Crystal	Space group	Method	Result
Bi2O2Te (bismuth oxytelluride)	I4/mmm	PET-OMAD-S (machine-learned potential)	arithmetic mean of the Voigt and Reuss shear moduli 35.84 GPa; VRH-averaged elastic modulus E 93.28 GPa; elastic modulus C11 151.3 GPa; elastic modulus C12 73.20 GPa; elastic modulus C13 43.81 GPa; elastic modulus C33 103.7 GPa
L12 PtFe3	Pm-3m	MACE-MPA-0 (machine-learned potential)	arithmetic mean of the Voigt and Reuss shear moduli 47.99 GPa; VRH-averaged elastic modulus E 131.4 GPa; elastic modulus C11 191.5 GPa; elastic modulus C12 155.9 GPa; elastic modulus C44 90.76 GPa; Hill-averaged Poisson ratio 0.369
MnFePtNi	P4mm	PET-OMat-S (machine-learned potential)	arithmetic mean of the Voigt and Reuss shear moduli 75.00 GPa; VRH-averaged elastic modulus E 197.2 GPa; elastic modulus C11 285.5 GPa; elastic modulus C12 93.59 GPa; elastic modulus C13 148.7 GPa; elastic modulus C33 246.2 GPa
Pb2F3Cl	R3m	SevenNet-0 (machine-learned potential)	arithmetic mean of the Voigt and Reuss shear moduli 13.16 GPa; VRH-averaged elastic modulus E 35.13 GPa; elastic modulus C11 60.14 GPa; elastic modulus C12 27.82 GPa; elastic modulus C13 23.27 GPa; elastic modulus C33 51.24 GPa